Calculated properties

Formula	Space group	System	Theory	Remark	Result
tetragonal Mg2AgInS4	#121	Bi_Mg, site fraction 1/10	DFT-PBEsol	-	substitution energy 3.98 eV
ThCr2Si2-type BaRu2As2	I4/mmm	(101) surface, 7.8 Å film	DFT (r2SCAN)	-	surface energy 1.34 J/m2
hexagonal Mg3Pd2AuGa3	#189	-	DFT (r2SCAN)	-	lattice constant a 7.377 Å; lattice constant c 3.201 Å
famatinite Cu3SbS4	#121	Zn_Cu (site 2 of 2), site fraction 1/12	hybrid DFT (HSE06)	doubtful: a missing or small moment may come from starting with too little spin, or none	density of states within about 0.4 eV of the Fermi level 0.182 states/eV per atom
trigonal Ca3LaPt8	#156	V_Ca (q = 0) (next to 4 Ca and 12 Pt), 36-atom host supercell	r2SCAN+SOC	-	density of states within about 0.4 eV of the Fermi level 0.547 states/eV per atom
Sc3Co2Pd	P4/mmm	neutral Co-on-Pd antisite, 24-atom cell, from the pure elements	DFT-PBEsol	-	formation energy 1.28 eV
rhombohedral Ag4Al3	#146	V_Al (q = 0), 28-atom host supercell	DFT-PBEsol	-	density of states within about 0.4 eV of the Fermi level 0.284 states/eV per atom
γ′-Ni3Al	Pm-3m	Au substituting for Ni, 1 in 24	hybrid DFT (HSE06)	doubtful	substitution energy 0.58 eV
MgTi4SnC2	P-6m2	Sb substituting for Sn, 1 in 4	SCAN+rVV10	-	density of states within about 0.4 eV of the Fermi level 0.534 states/eV per atom
tetragonal La2PdO2	#139	Gd_La, site fraction 1/10	DFT-PBEsol	-	lattice constant a 3.944 Å; lattice constant c 12.79 Å; mean distance from the doped site to its 4 nearest neighbours 2.265 Å; change in volume per atom 0.091 %
monoclinic Sr4RhAg2	#12	(110) face, 8.8 Å thick layer	hybrid DFT (HSE06)	-	computed band gap 0.00 eV
Zr2TiMoC4	R3m	neutral Mo-on-Ti antisite, 32-atom cell	BEEF-vdW	-	density of states within about 0.4 eV of the Fermi level 0.272 states/eV per atom
hexagonal ZrRhGa	#189	Sc_Zr, doped with 16.7% scandium	HSEsol	doubtful: the cell's symmetry or starting geometry may have kept it from a lower structure	density of states within about 0.4 eV of the Fermi level 0.477 states/eV per atom
YbRu2Si2	I4/mmm	-	hybrid DFT (HSE06)	doubtful: it includes the strain energy of another functional's geometry	formation energy -0.85 eV/atom
tetragonal Fe5PtPdNi3	#99	(110) face, 3.7 Å thick layer	hybrid DFT (HSE06)	-	computed band gap 0.00 eV
monoclinic VPd6CuAu	#8	-	DFT (LDA)	-	net magnetic moment 0.06 μB/atom